When the gas-phase dissociation SiH2F⁻ → SiH2⁻ + F is calculated with ωB97M-V//ωB97X-D3(BJ) (remark: not checked against measurements), the energy change on dissociation at 0 K is 5.82 eV.
When the dissociation of Mo(CO)4(PH3)⁺ into Mo(CO)3(PH3) and CO⁺ in the gas phase is calculated with ωB97M-V//ωB97X-D3(BJ) (remark: not checked against measurements; far from the other functionals), the energy change on dissociation at 0 K is 8.40 eV.
We ran ωB97M-V//ωB97X-D3(BJ) on H⁺ elimination from V(O)H⁺ in vacuum to yield VO (remark: not checked against measurements) and found that its energy change on dissociation at 0 K is 7.82 eV.
When the gas-phase dissociation Ge(CF3)⁺ (rearranged) → Ge + CF3⁺ is calculated with ωB97M-V//ωB97X-D3(BJ) (remark: not checked against measurements; an atom's spin-orbit lowering may be too small), the energy change on dissociation at 0 K is 4.36 eV.
We ran ωB97M-V//ωB97X-D3(BJ) on the gas-phase dissociation GaCl2(StBu)⁻ → GaCl(StBu) + Cl⁻ (remark: not checked against measurements) and found that its energy change on dissociation at 0 K is 2.10 eV.
When the gas-phase dissociation Mo(NtBu)Br⁻ → Mo(NtBu) + Br⁻ is calculated with ωB97M-V//ωB97X-D3(BJ) (remark: not checked against measurements; a ground state's spin is unsure), the energy change on dissociation at 0 K is 2.50 eV.
We ran ωB97M-V//ωB97X-D3(BJ) on Cl⁺ elimination from OsO2Cl⁺ in vacuum to yield OsO2 (remark: not checked against measurements) and found that its energy change on dissociation at 0 K is 7.08 eV.
We ran ωB97M-V//ωB97X-D3(BJ) on the gas-phase dissociation TaCl4(StBu)⁺ → TaCl3(StBu) + Cl⁺ (remark: not checked against measurements) and found that its energy change on dissociation at 0 K is 7.86 eV.
When the dissociation of Si(CF3)F⁺ into SiF and CF3⁺ in the gas phase is calculated with ωB97M-V//ωB97X-D3(BJ) (remark: not checked against measurements), the energy change on dissociation at 0 K is 2.34 eV.
We ran ωB97M-V//ωB97X-D3(BJ) on MoO(OH)⁻ formation by gas-phase elimination of atomic O from MoO2(OH)⁻ (remark: not checked against measurements) and found that its energy change on dissociation at 0 K is 7.06 eV.
When OsH2⁻ formation by gas-phase elimination of atomic H from OsH3⁻ is calculated with ωB97M-V//ωB97X-D3(BJ) (remark: not checked against measurements; a ground state's spin is unsure), the energy change on dissociation at 0 K is 2.71 eV.
We ran ωB97M-V//ωB97X-D3(BJ) on the unimolecular decomposition CFBr2I⁻ → I⁻ + CFBr2 in vacuum (remark: not checked against measurements) and found that its energy change on dissociation at 0 K is 0.57 eV.
When the dissociation of gas-phase SiBr2I⁺ into SiBrI⁺ and Br is calculated with ωB97M-V//ωB97X-D3(BJ) (remark: not checked against measurements), the energy change on dissociation at 0 K is 3.64 eV.
When the loss of neutral CF3 from gas-phase As(CF3)⁻ to give As⁻ is calculated with ωB97M-V//ωB97X-D3(BJ) (remark: not checked against measurements), the energy change on dissociation at 0 K is 3.38 eV.
When the unimolecular decomposition TaCl2I⁻ → I⁻ + TaCl2 in vacuum is calculated with ωB97M-V//ωB97X-D3(BJ) (remark: not checked against measurements; a ground state's spin is unsure), the energy change on dissociation at 0 K is 1.98 eV.
We ran ωB97M-V//ωB97X-D3(BJ) on the gas-phase dissociation PtOCl⁻ → PtCl⁻ + O (remark: not checked against measurements) and found that its energy change on dissociation at 0 K is 5.14 eV.
When the dissociation of gas-phase TaCl5(CO)⁺ into TaCl4(CO)⁺ and Cl is calculated with ωB97M-V//ωB97X-D3(BJ) (remark: not checked against measurements), the energy change on dissociation at 0 K is 0.69 eV.
When H⁺ formation from IrH⁺ by Ir loss in the gas phase is calculated with ωB97M-V//ωB97X-D3(BJ) (remark: not checked against measurements; includes a large, rough spin-orbit shift), the energy change on dissociation at 0 K is 7.67 eV.
We ran ωB97M-V//ωB97X-D3(BJ) on the gas-phase dissociation HfCp(OMe)3⁺ → HfCp(OMe)2⁺ + OCH3 (remark: not checked against measurements) and found that its energy change on dissociation at 0 K is 2.37 eV.
We ran ωB97M-V//ωB97X-D3(BJ) on the gas-phase dissociation MoCp(OH)⁻ → Mo(OH)⁻ + Cp (remark: not checked against measurements) and found that its energy change on dissociation at 0 K is 3.68 eV.
We ran ωB97M-V//ωB97X-D3(BJ) on the gas-phase dissociation Ga(NCO)⁻ → Ga⁻ + NCO (remark: not checked against measurements; an atom's spin-orbit lowering may be too small) and found that its energy change on dissociation at 0 K is 4.71 eV.
We ran ωB97M-V//ωB97X-D3(BJ) on the unimolecular decomposition C2F5⁻ → F⁻ + C2F4 in vacuum (parent molecule: pentafluoroethyl radical) (remark: not checked against measurements) and found that its energy change on dissociation at 0 K is 1.71 eV.
When the gas-phase dissociation Cu(NH2)2⁺ (rearranged) → Cu(NH2) + NH2⁺ is calculated with ωB97M-V//ωB97X-D3(BJ) (remark: not checked against measurements; the double hybrid and the other functionals disagree), the energy change on dissociation at 0 K is 6.14 eV.
We ran ωB97M-V//ωB97X-D3(BJ) on the CoFCl⁺ + Cl dissociation channel of the isolated, rearranged CoFCl2⁺ ion (remark: not checked against measurements) and found that its energy change on dissociation at 0 K is 2.02 eV.
We ran ωB97M-V//ωB97X-D3(BJ) on the gas-phase dissociation Nb(NEt2)3⁺ (rearranged) → Nb(NEt2)2 + NEt2⁺ (rearranged) (remark: not checked against measurements) and found that its energy change on dissociation at 0 K is 3.54 eV.
When H⁺ loss from the rearranged gas-phase BaH2⁺ ion to give BaH is calculated with ωB97M-V//ωB97X-D3(BJ) (remark: not checked against measurements), the energy change on dissociation at 0 K is 10.66 eV.
We ran ωB97M-V//ωB97X-D3(BJ) on the gas-phase dissociation InMe(OH)2⁻ → InMe(OH)⁻ + OH (remark: not checked against measurements) and found that its energy change on dissociation at 0 K is 2.86 eV.
When the gas-phase dissociation SiMe(OSiH3)⁺ → Si(OSiH3) + CH3⁺ is calculated with ωB97M-V//ωB97X-D3(BJ) (remark: not checked against measurements), the energy change on dissociation at 0 K is 5.05 eV.
We ran ωB97M-V//ωB97X-D3(BJ) on the gas-phase dissociation AlCl(NMe3)⁺ → AlCl⁺ + NMe3 (remark: not checked against measurements) and found that its energy change on dissociation at 0 K is 2.91 eV.
We ran ωB97M-V//ωB97X-D3(BJ) on the gas-phase dissociation TeMe(CF3)⁺ → TeMe + CF3⁺ (remark: not checked against measurements) and found that its energy change on dissociation at 0 K is 2.56 eV.
When the gas-phase dissociation InMeF2⁻ → InMeF + F⁻ is calculated with ωB97M-V//ωB97X-D3(BJ) (remark: not checked against measurements), the energy change on dissociation at 0 K is 2.84 eV.
When the unimolecular decomposition AsH2Cl⁻ → Cl⁻ + AsH2 in vacuum is calculated with ωB97M-V//ωB97X-D3(BJ) (remark: not checked against measurements), the energy change on dissociation at 0 K is 0.42 eV.